First-principles data

formula	space group	theory	result
K$_{4}$TcO$_{5}$	I4, tetragonal	DFT (r2SCAN)	volume 18 Å³ per atom
Sr$_{3}$In(BO$_{3}$)$_{3}$	R$\bar{3}$, rhombohedral	DFT (r2SCAN)	energy offset between the first and second valence bands 0.00 eV
α-bismuth(I) iodide	C2/m, monoclinic	r²SCAN+rVV10	bismuth 6s occupation number per atom 1.9; DOS-weighted average of E − E$_{VBM}$ over occupied Bi 6s states -10.39 eV; bismuth 6p occupation number per atom 2.8; iodine 5p occupation number per atom 5.2; DOS-weighted average of E − E$_{VBM}$ over occupied I 5p states -2.63 eV
Sr$_{5}$AgAu$_{2}$	I4/mcm, tetragonal	DFT (r2SCAN)	resistivity–mean free path product along the worst axis 41.1 ×10⁻¹⁶ Ω m²
CsEuO2	P63/mmc	DFT (r2SCAN)	formation enthalpy -2.5 eV atom⁻¹
ScCuZn3	P21/m	DFT (r2SCAN)	unscreened intraband plasma energy 4.61 eV; minimum Drude plasma frequency over polarization directions 3.65 eV; energy of the lowest plasmon mode 13.16 eV; −ε′/ε″ (633 nm) 0.52; absorptance averaged over the solar spectrum in the opaque limit 37 %; T$_{vis}$ of a 10 nm film 32 %
Ti$_{5}$MnSb$_{2}$	I4/mcm, tetragonal	DFT (r2SCAN)	mean Bader charge on titanium atoms 1.00 e; mean Bader charge on manganese atoms -1.57 e; mean Bader charge on antimony atoms -1.72 e
Cs2RbGdF6	Fm-3m	DFT (r2SCAN)	E$_{hull}$ 17 meV per atom; cohesive energy 4.65 eV atom⁻¹; density ρ 4.48 g/cc
NbPd$_{2}$Ge$_{3}$	Pmc2$_{1}$, orthorhombic	DFT (r2SCAN)	real part of the dielectric function at 633 nm 3.5; optical dielectric constant (imaginary part, 633 nm) 21
Sc2Cu2Ga3	Cmcm	DFT (r2SCAN)	scandium 3d occupation number per atom 1.8; centre of gravity of the occupied Sc 3d states with respect to the Fermi energy -1.67 eV; copper 3d occupation number per atom 9.7; centre of gravity of the occupied Cu 3d states with respect to the Fermi energy -3.37 eV; gallium 4s occupation number per atom 1.2; centre of gravity of the occupied Ga 4s states with respect to the Fermi energy -6.75 eV
Ag6F5	C2/m	DFT (r2SCAN)	elastic tensor component C$_{11}$ 123 GPa; elastic tensor component C$_{12}$ 73.3 GPa; elastic tensor component C$_{13}$ 71.5 GPa; elastic tensor component C$_{22}$ 106 GPa; elastic tensor component C$_{23}$ 64.8 GPa; elastic tensor component C$_{33}$ 89.2 GPa
CaLaAuSi₃	Fmmm, #69	DFT (r2SCAN)	abs(C$_{Q}$) for La 3.62 MHz; max. NQR freq. (La) 0.749 MHz